First-principles data

HSE06 on r²SCAN geometries predicts that a Zn atom (bonded to 4 O at 1.91 to 2.12 Å) in amorphous InGaZnO4 (cooled at 270 K/ps) (defect-free, quenched sample 1) (remark: such values missed their lab check; a learned potential made the glass) has a quadrupole coupling C_Q of ⁶⁷Zn of -21.0 MHz.